Calculated properties

When a sheet of Sn4SSeTe2 is calculated with HSE06, the calculated smallest direct gap is 1.096 eV.